According to r2SCAN, Y5NiS4 (space group C2/m) has a shear modulus of 50 GPa and a Young's modulus of 125 GPa.
At the RPBE level, the (110) face of Heusler Cu2ZrAl shows an energy of hydrogen adsorption with the revised Perdew–Burke–Ernzerhof (RPBE) functional of -0.851 eV, a ΔE_CO* (RPBE) of -1.87 eV and a RPBE adsorption energy difference ΔE_H − ΔE_CO of 1.02 eV.
At the r2SCAN level, La4Rh7Bi6 (space group Im-3m) shows a density of 10.94 g/cc, an energy relative to competing phases of 16 meV atom⁻¹, a cohesive energy of 4.64 eV atom⁻¹ and a density of states at the Fermi level of 0.61 per eV per atom.
At the r2SCAN level, Tm4Ir7Ge6 (space group Im-3m) shows a formation enthalpy of -0.99 eV atom⁻¹.
According to r2SCAN, neodymium zinc silicide (Nd3Zn4Si4) (space group Immm) (remark: 4f levels left out) has a computed E_gap of 0.00 eV.
At the r2SCAN level, NdNiGe2 (space group Cmcm) shows a bulk modulus B of 106 GPa.
At the r²SCAN+rVV10 level, Zn3Te2S (space group Cc) shows a magnetization M of 0.00 μB per atom.
At the RPBE level, the (112) surface of CaCuIn4 (space group Cmcm) (remark: relaxed again to a volume 9% larger than its try's) shows an energy of hydrogen adsorption with the revised Perdew–Burke–Ernzerhof (RPBE) functional of -0.01 eV.